Computed values

Zr2MnIr2CuAl2 (Fmm2), +2.25% biaxial strain in the (100) plane by DFT-PBEsol => volume 15.3 Å³/atom
Ta₄V₃ (#191) by PBEsol+DMFT => calculated band gap 0.00 eV
Ir2Pd2SbAs (P4mm) by SevenNet-l3i5 (machine-learned potential) => volume 17.3 Å³/atom
MgAl₂P₂ (#194) by PBEsol+D3(BJ) => volume 18.7 Å³/atom
Ta₃FePt (#67), on the lattice of Ta3FeNi by DFT-PBEsol => net magnetic moment 0.33 μB/atom
NbCo₂ (#194), +1.6% biaxial strain in the (0001) plane, other dimensions held by PBEsol+DMFT => largest lasting moment of a d shell in the paramagnet 0.376 μB, largest instantaneous moment of a d shell 1.758 μB, mass enhancement of the quasiparticles 1.460
AuAg (P4/nmm) by WC => volume 17.3 Å³/atom
NaMgSb (P4/nmm), -2% uniaxial strain along [110] by PET-OMAD-S+D3(BJ) (machine-learned potential) => energy relative to the unstrained cell 1.468 meV/atom, uniaxial stress, positive in tension -0.931 GPa